Computed values

According to r2SCAN+U fit to orders, Monte Carlo, KNiCoF6 [P2/m] has a T_N from exchange constants fitted to spin-configuration energies of 353 K. At the DFT (r2SCAN) level, KCuGaF6 [P4mm, No. 99] shows a maximum local magnetic moment of 0.73 Bohr magnetons, a volume magnetization μ_0M of 0.00 T and a ferromagnetic stabilization energy relative to the lowest competing magnetic order of -67 meV per magnetic atom.